Within LDA, AuGaC2O6 (space group R-3) (remark: doubtful) is found to have a hole effective mass (harmonic mean over directions) of 2.452 m0.
CoWP (space group Pnma) (+3% uniaxial strain along [010]) was studied in PBEsol, where its d_max from Co to its first coordination shell equals 2.352 Å and its average transverse strain equals -0.878 %.
NdIr3B2 (space group P6/mmm) was studied in PBEsol, where its N(E) within ~0.2 eV of EF equals 1.336 states/eV per atom, its near-EF spin polarization equals 87.72 % and its largest atomic spin magnetic moment equals 3.099 μB.
ReIrCu2N6 (space group R-3) (at 8 gigapascals) was studied in PBEsol, where its dilatation ΔV/V equals -2.929 %.
Ca2HfZrO6 (space group P4/mmm) was studied in LDA, where its electron band mass equals 0.49 m0.
Within BLYP, CrCdTe2 (space group R3m) is found to have a computed band gap of 0.0 eV.
Within PET-MAD-S 1.6 (machine-learned potential), TiNbGe2Si2 (space group F222) is found to have a bulk modulus of 139 GPa.
A sheet of C (-2% uniaxial strain in its plane, at right angles to a shortest lattice vector) was studied in HSE06, where its computed band gap equals 0.0 eV.
FeCo6Pt7 (space group P4/mmm) (at 5 gigapascals) was studied in PET-OMat-S (machine-learned potential), where its mean atomic volume equals 13 Å^3/atom.
Experiment gives unstrained MoN (phase not stated) a band gap of 0 eV (a metal, no gap). Within PBEsol, NiAs-type MoN (sheared by +4.5% between the [11-20] and [0001] axes) is found to have a computed band gap of 0.0 eV.
Measurements on LaGaO3 (orthorhombic perovskite, Pnma) find a band gap of 4.4 eV. LaGaO3 (space group I4/mcm) was studied in PBE, where its computed lowest direct band-gap energy E_dir equals 3.389 eV.
Within r²SCAN, GeWO5 (space group Pm) (remark: doubtful) is found to have a hole effective mass (harmonic mean over directions) of 2.701 m0.